Calculated properties

r²SCAN gives Sr4PbCeO8 in P2/m a distance to the next valence band of 0.15 eV.
r2SCAN+rVV10 shifted to the HSE06 gap gives Rb5TlCl6 in C2/m a refractive index at long wavelengths of 1.63, an electronic permittivity of 2.67, a refractive index at 589 nm of 1.66, a birefringence at long wavelengths of 0.000, a birefringence at 589 nm of 0.000 and a Abbe number of 35.
r²SCAN predicts that VMn4Ga3 in P4/mmm has an elastic constant (C11) of 123 GPa, an elastic constant (C12) of 97.2 GPa, an elastic constant (C13) of 71.5 GPa, an elastic constant (C33) of 120 GPa, an elastic constant (C44) of 85.4 GPa and an elastic constant (C66) of 85.3 GPa.
r²SCAN gives Rh2PdAl3 in P4/mmm a permittivity at 633 nm (ε1) of -4.0 and a permittivity at 633 nm (ε2) of 11.
r²SCAN gives FeGa4Al in I4/mcm a field gradient Vzz (Fe) of -0.27 ×10²¹ V/m², a field gradient's asymmetry (Fe) of 0.00, a field gradient Vzz (Ga) of -6.57 ×10²¹ V/m², a field gradient's asymmetry (Ga) of 0.65, a quadrupole coupling size (Ga) of 27.1 MHz and a highest NQR line (Ga) of 14.5 MHz.
r²SCAN predicts that Ni8Cu in I4/mmm has a shear modulus of 95.2 GPa, a Young's modulus of 249 GPa, a Poisson ratio of 0.31, a density of 9.28 g/cm³, a hydrostatic bulk modulus of 213 GPa and a universal anisotropy index of 0.72.
r²SCAN predicts that Mg8Bi in I4/mmm has a theoretical band gap of 0.0 eV.
r²SCAN gives BaMg3Zn in P6_3/mmc a volume of 28 Å³/atom.
r2SCAN+U+rVV10 gives CuMn3Cl8 in C2/m an energy above hull of 22 meV/atom and a density of 3.19 g/cm³.
r²SCAN predicts that Cs2Ce4Cu4S9 in C2/m has a formation energy of -1.6 eV/atom.
r²SCAN gives K2NdP5O15 in Cc a bulk modulus of 52 GPa.
r²SCAN predicts that Fe2Rh5Cu in I4/mmm has a mean Bader charge (Fe) of 0.75 e, a mean Bader charge (Rh) of -0.32 e and a mean Bader charge (Cu) of 0.11 e.